First-principles data

According to AMSET without the carriers' screening of phonons (r2SCAN's bands fitted to HSE06's, with spin-orbit coupling), HfSnO<sub>4</sub> (Cmmm) has a mobility of electrons at 600 K by AMSET of 24 cm²/(V s), a peak power factor with electrons at 600 K by AMSET of 1.8 μW/(cm K²), a Seebeck coefficient with 10¹⁹ electrons per cm³ at 600 K by AMSET of -219 μV/K, a peak figure of merit with electrons at 600 K for an assumed lattice of 0.10, a mobility of electrons at 600 K by AMSET along the second-best axis of 26 cm²/(V s) and a rate at which polar phonons scatter electrons in the pure crystal at 600 K of 189.4 per ps.

At the r2SCAN+rVV10 level, NaInCl<sub>3</sub> (R3) shows a density of 3.05 g/cm³, an energy above competing phases of 32 meV/atom and a cohesive energy of 3.15 eV/atom.

According to r2SCAN, alpha-silicon nitride (3-1-21) (remark: may be polar) has a surface energy of 3.04 J/m². As measured, Si3N4 (phase not stated) has a mean surface energy of 1.8 J/m² (powder, clean, not oxidised).

According to r2SCAN, the (110) surface of CaSc4Au5 (P4/mmm) has a work function of 3.49 eV.

According to Boltzmann equation in r2SCAN+rVV10, CrSiS<sub>3</sub> (R-3) has a share of the lattice thermal conductivity that is tunnelling between modes at 300 K by the Boltzmann equation in r2SCAN of 0.00 % and a mean width of the phonons, as a share of their frequency, in r2SCAN with dispersion forces at 300 K of 0.4 %.

At the r2SCAN+rVV10 level, the (105) surface of Hf3GeO8 (I-42m) shows a surface energy of 1.92 J/m².

At the r2SCANh level, Sr3Ge2O7 (P21/c) shows a computed least direct gap of 5.04 eV, a computed band gap with spin-orbit coupling of 5.04 eV, a density of 4.43 g/cm³ and an energy above competing phases of 2 meV/atom.

At the r2SCAN level, the (331) surface of Ca2Nb2O7 (Fd-3m) (remark: may be polar) shows a surface energy of 1.36 J/m².